Calculated properties

rev-vdW-DF2 gives Ba₂Ni₅Ge₄ (C2/m, monoclinic) (+0.8% (010) biaxial strain) a N(E) within ~0.4 eV of E_F of 0.598 states/eV per atom.
DFT (PBE) gives Nb3VO8 (P2/m) (-4.5% biaxial strain in the (001) plane) a N(E) within ~0.4 eV of E_F of 0.423 states/eV per atom, a degree of spin polarisation around E_F of 34.60 %, a maximum local spin moment of 1.623 Bohr magnetons, an E_strain of 37.10 meV per atom and a ⟨σ_∥⟩ (tension positive) of -11.46 GPa.
DFT-LDA predicts that W₃TaS₄Se₄ (P3m1, trigonal) (+0.8% (0001) biaxial strain) has a N(E) within ~0.4 eV of E_F of 0.188 states/eV per atom.
DFT (PBEsol) predicts that KLaCrO₄ (Cmmm, orthorhombic) (opposite spins on successive (001) layers) (remark: doubtful) has a N(E) within ~0.4 eV of E_F of 0.427 states/eV per atom and a degree of spin polarisation around E_F of 2.12 %.
DFT (PBEsol) predicts that ordered Hf₀.₅Zr₀.₅Si (Pmc2₁, orthorhombic) has a N(E) within ~0.4 eV of E_F of 0.289 states/eV per atom and a relative energy vs. Pmn21 ordering of 0.577 meV per atom.
DFT-LDA gives Hf₂CN (P2/m, monoclinic) a N(E) within ~0.4 eV of E_F of 0.229 states/eV per atom.
DFT (PBE) predicts that Ti4PtPd3Si8 (Pm) (+2.4% shear strain between [010] and [001]) has a N(E) within ~0.4 eV of E_F of 0.488 states/eV per atom, an E_strain of 1.596 meV per atom and a shearing stress of 1.426 GPa.
GFN1-xTB (tight binding) gives Mo₆PbS₈ (R3̄, rhombohedral) a N(E) within ~0.4 eV of E_F of 0.619 states/eV per atom.
DFT (PBEsol) gives VCo2NiSi2 (P21/m) (-0.5% uniaxial strain along [001]) a N(E) within ~0.4 eV of E_F of 0.872 states/eV per atom, an E_strain of 0.225 meV per atom and a σ (uniaxial, tension positive) of -1.193 GPa.
DFT (PBEsol) gives PtCrO₂ (C2/m, monoclinic) (under uniaxial strain of +1.2% in the [001] direction) a N(E) within ~0.4 eV of E_F of 0.203 states/eV per atom, a maximum local spin moment of 2.550 Bohr magnetons, an E_strain of 1.779 meV per atom and a σ (uniaxial, tension positive) of 4.652 GPa.
r2SCAN meta-GGA gives MoCuAl₁₀ (R3̄, rhombohedral) a N(E) within ~0.4 eV of E_F of 0.468 states/eV per atom.
PBE+D3(BJ) predicts that niobium disulphide (Pa3̄, cubic) (at p = 8 GPa) has a N(E) within ~0.4 eV of E_F of 0.850 states/eV per atom and a relative enthalpy ΔH (vs. trigonal-prismatic 2H) of 392.8 meV per atom.
GFN1-xTB (tight binding) gives Mo₃ReS₈ (P6̄m2, hexagonal) (remark: doubtful: it relaxed to a cell whose proportions differ from the given one's by over 8%) a N(E) within ~0.4 eV of E_F of 0.198 states/eV per atom, a Hill shear modulus of 18.80 GPa, a Hill-averaged Young's modulus of 50.49 GPa, an elastic constant C11 of 134.6 GPa, an elastic constant C12 of 60.76 GPa and an elastic constant C13 of 11.86 GPa.
rSCAN gives Ti₃C₂Ge MAX phase a N(E) within ~0.4 eV of E_F of 0.306 states/eV per atom.
DFT-LDA predicts that ordered TiSnS₂.₅Se₁.₅ (Pm, monoclinic) has a N(E) within ~0.4 eV of E_F of 0.310 states/eV per atom.
DFT (PBEsol) predicts that YIn₇N₈ (P4/mmm, tetragonal) (remark: doubtful) has a N(E) within ~0.4 eV of E_F of 0.028 states/eV per atom.
DFT (PBEsol) gives NbV3O8 (P2/m) (+1.2% shear strain between [100] and [010]) a N(E) within ~0.4 eV of E_F of 0.495 states/eV per atom, a degree of spin polarisation around E_F of 82.55 %, a maximum local spin moment of 1.062 Bohr magnetons, an E_strain of 0.522 meV per atom and a shearing stress of 1.369 GPa.
DFT-LDA gives Zr2S3Te (Pmn21) (-2% biaxial strain in the (010) plane) (remark: doubtful) a N(E) within ~0.4 eV of E_F of 0.420 states/eV per atom.
DFT (PBE) predicts that CuFeV₂O₇ (C2, monoclinic) has a N(E) within ~0.4 eV of E_F of 0.453 states/eV per atom, a degree of spin polarisation around E_F of -54.64 % and a maximum local spin moment of 3.569 Bohr magnetons.
DFT (PBE) predicts that MnGa₄ (Im3̄m, cubic) (+1.2% (001) biaxial strain) (remark: doubtful) has a N(E) within ~0.4 eV of E_F of 0.350 states/eV per atom.
PBE+D3(BJ) predicts that V₂Pt₃SSe₉ (P3m1, trigonal) (applied [0001]–[11̄00] shear of +0.75%) has a N(E) within ~0.4 eV of E_F of 0.476 states/eV per atom, a degree of spin polarisation around E_F of 63.75 %, a maximum local spin moment of 1.454 Bohr magnetons, an E_strain of 0.094 meV per atom and a shearing stress of 0.209 GPa.
r2SCAN meta-GGA predicts that ordered Ta₀.₅Nb₀.₅O₂ (P2₁/c, monoclinic) (+1.2% (100) biaxial strain) has a N(E) within ~0.4 eV of E_F of 0.391 states/eV per atom, an E_strain of 4.214 meV per atom and a ⟨σ_∥⟩ (tension positive) of 5.015 GPa.
DFT-LDA gives Hf₂TiN₃ (C2/m, monoclinic) a N(E) within ~0.4 eV of E_F of 0.341 states/eV per atom.
DFT-LDA gives Zr5HfCN5 (P3m1) (+3% uniaxial strain along [1-100]) a N(E) within ~0.4 eV of E_F of 0.298 states/eV per atom.